Computed values

At the DFT (r2SCAN) level, Ca5Mg6 intermetallic (No. 12) shows a volume of 30.6 Å³ per atom.

At the r²SCAN+U+rVV10 level, CsBiMn2Br8 (R32) shows a volume of 33.9 Å³ per atom.